When zeta′-Au₅Sn is calculated with DFT-LDA, the density of states within about 0.4 eV of the Fermi level is 0.273 states/eV per atom.
We ran HSE06 hybrid DFT on Zr₃B₄ (No. 71) and found that its density of states within about 0.4 eV of the Fermi level is 0.348 states/eV per atom.
When Zr3GaSe (Cmcm) is calculated with r2SCAN+SOC, the formation energy is -0.84 eV per atom.
When Cu₂ZnSiS₂Se₂ (No. 1) is calculated with DFT (PBEsol) (remark: doubtful: it relaxed to a cell whose proportions differ from the given one's by over 8%), the hole mass (harmonic mean over directions) is 0.350 m_e.
We ran r2SCAN meta-GGA on BaSr₃Cu₂Si₄O₁₄ (No. 8) (remark: doubtful) and found that its mean electron effective mass is 2.29 electron masses.
When a Sr₂Cu₂Zn(100) slab (No. 71) (4.2-Å-thick slab) is calculated with r2SCAN meta-GGA, the calculated band gap is 0.00 eV.
When a Mn₂Ag₂AsS₆(110) slab (No. 12) (5.1-Å-thick slab) is calculated with HSE06 hybrid DFT (remark: not the ground state; doubtful), the ionization potential is 5.80 eV.
We ran DFT (PBEsol) on a B1 NdP(001) slab (8.7-Å-thick slab) and found that its net magnetic moment is 1.50 μB per atom.
We ran DFT (PBEsol) on a neutral Cu vacancy (site 4 of 6) in Cu11Ga3 (Pm) (28-atom cell, Ga-rich) and found that its formation energy is 0.74 eV.
We ran DFT (PBEsol) on the (010) surface of La2NiAu2 (C2/m) (4.0 Å film) and found that its density of states within about 0.2 eV of the Fermi level is 0.747 states/eV per atom.
We ran EV93 on the point defect V_Hf× in Hf₂NbAl (No. 123) (32-atom simulation cell) and found that its density of states within about 0.4 eV of the Fermi level is 1.001 states/eV per atom.
When V₁₈Cu₂NiP₃ (No. 143) is calculated with SevenNet-l3i5 (machine-learned potential) (remark: doubtful: it includes the strain energy of another functional's geometry), the energy of mixing from V6NiP and V6CuP in the P3 structure is 0.266 meV/atom.
We ran r2SCAN meta-GGA on a TiMoN(110) slab (No. 109) (5.9-Å-thick slab) and found that its work function is 3.49 eV.
We ran HISS+SOC on a Ba₄P₂O(110) slab (No. 64) (13.0-Å-thick slab) and found that its calculated band gap is 1.51 eV.
When an AuBiO₂(010) slab (No. 11) (10.9-Å-thick slab) is calculated with SevenNet-0 (machine-learned potential), the surface energy is 0.36 J/m².
When Mo₃Ga₃B (No. 44) is calculated with HSE12s (remark: doubtful: it includes the strain energy of another functional's geometry), the energy of mixing from Mo3B4 and Mo3Ga4 in the Immm structure is 297.2 meV/atom.
We ran DFT (PBEsol) on the (110) surface of Ca2Ta2O7 (C2/m) (10.9 Å film) and found that its ionization potential is 6.59 eV.
When a wurtz-stannite Li₂CdGeS₄(110) slab (10.2-Å-thick slab) is calculated with DFT (PBEsol), the electron affinity is 3.34 eV.
When a Ga₄N₃P(112̄0) slab (No. 160) (8.3-Å-thick slab) is calculated with PET-OMat-S (machine-learned potential), the surface energy is 0.82 J/m².
We ran PET-MAD-S 1.6 (machine-learned potential) on a Ti₃Ir₂In₃(101̄0) slab (No. 189) (19.0-Å-thick slab) and found that its surface energy is 1.94 J/m².
We ran optB86b-vdW on LiZn₂GaSe₄ (No. 121) and found that its calculated widest gap near the Fermi level is 1.628 eV and its calculated gap between filled and empty levels is 1.628 eV.
When a Sc₅RhIn₄(110) slab (No. 123) (8.9-Å-thick slab) is calculated with HSE06 hybrid DFT (remark: doubtful: it includes the strain energy of another functional's geometry), the surface energy is 1.18 J/m².
We ran DFT (PBEsol) on Ni₂AlP (No. 14) and found that its volume is 12.1 Å³ per atom.
We ran optB86b-vdW on a Sr₂GeO₄(010) slab (No. 70) (5.2-Å-thick slab) and found that its ionization potential is 5.57 eV.